compound  case  theory  remark  Mg 2p3/2 BE (vs. E_vac of the adsorbate-free surface, one-point calibration to experiment) [eV]
clean (100)-oriented MgO surface  surface Mg atom (bonded to 5 O, and to O of the adsorbate; 0.1 Å above the adsorbate-free surface's top heavy atom; one of 4 alike) beside intact adsorbed Si(OEt)4, coverage = 0.71/nm2  HSE06 ΔSCF on r2SCAN+rVV10 geometries  its lab check passed, but had no case like this; its calibration, in a metal, may not carry over  53.80
hydroxylated m-HfO2(001) at a bridging OH coverage of 7.6 nm⁻²  Mg atom (in C5H5Mg; bonded to 5 C, and to 3 O of the surface) of the adsorbed product of the step O-H* + MgCp2 → O-Mg(C5H5)* + CpH, coverage = 0.95/nm2  PBEsol ΔSCF on r2SCAN+rVV10 geometries  its lab check passed, but had no case like this; its calibration, in a metal, may not carry over; the product may have lower forms  54.78